DFT results

GGA-PBEsol gives MnSnS2 (C2/m, #12) a total magnetic moment per atom of 0.0 μ_B/atom.
GGA-PBE gives BiInN2 (P4/mmm) a near-Fermi-level density of states (DOS, window half-width ≈ 0.2 eV) of 0.203 states/eV per atom, an average electron speed at the Fermi level of 6.820 10⁵ m/s, a Voigt–Reuss–Hill shear modulus of 71.42 GPa, an isotropic Young's modulus in the Voigt–Reuss–Hill (VRH) scheme of 181.6 GPa, an elastic tensor component C11 of 218.8 GPa and an elastic tensor component C12 of 92.43 GPa.
GGA-PBE predicts that Pb4S2SeTe (P2/m, #10) has a θD^el of 200.4 K.
MACE-MPA-0 (machine-learned potential) predicts that Hf4Zr3N7 (R-3m) (-0.5% uniaxial strain along [0001]) has a cell volume per atom of 12 Å3/atom.
DFT-LDA predicts that Ni3S2 (R32) has a near-Fermi-level density of states (DOS, window half-width ≈ 0.2 eV) of 0.381 states/eV per atom.
DFT-LDA predicts that Hg2O (mercurous oxide) (Pn-3m, #224) (remark: doubtful) has a near-Fermi-level density of states (DOS, window half-width ≈ 0.2 eV) of 0.229 states/eV per atom.
PBE+D3(BJ) gives SnC3 (P-6m2) a cell volume per atom of 16 Å3/atom.
MS2 predicts that B2NAs (P-6m2, #187) (remark: doubtful: it includes the strain energy of another functional's geometry) has a formation energy from the elements of 0.7 eV per atom.
PET-OMat-S (machine-learned potential) predicts that WO2Te (P4/mmm, #123) has a lowest zone-centre optic mode frequency (negative when imaginary) of -71.32 cm⁻¹.
PET-OMat-S (machine-learned potential) gives In2Ga3AlP6 (Cm) a cell volume per atom of 23 Å3/atom.
DFT-LDA predicts that YInAlN3 (I4mm, #107) (at 10 GPa) has a cell volume per atom of 11 Å3/atom.
GGA-PBEsol predicts that a freestanding sheet of Sb2S3 (antimony(III) sulfide) has a CBM effective mass of 0.20 m0.
r²SCAN+SOC predicts that TiO2 (titania) (P4_2/nmc, #137) (remark: doubtful) has a directional harmonic mean hole mass ⟨1/mh*⟩⁻¹ of 1.260 m0. When TiO2 (anatase, I41/amd) is measured, the hole mass is 0.8 m_e.
DFT-LDA gives Cr2SeTe (Amm2) (-2.25% biaxial strain in the (100) plane) a near-Fermi-level density of states (DOS, window half-width ≈ 0.4 eV) of 0.675 states/eV per atom and a largest atomic spin magnetic moment of 3.612 μ_B.
PBE+D3(BJ) predicts that TaMoSe4 (P-6m2, #187) (-2.25% biaxial strain in the (0001) plane) has a near-Fermi-level density of states (DOS, window half-width ≈ 0.2 eV) of 0.449 states/eV per atom, an E(ε) − E(0) of 14.87 meV per atom and an average in-plane stress (tensile positive) of -5.191 GPa.
GGA-PBEsol predicts that Ti4CN3 (Pm-3m, #221) (at 10 GPa) has a near-Fermi-level density of states (DOS, window half-width ≈ 0.2 eV) of 0.349 states/eV per atom.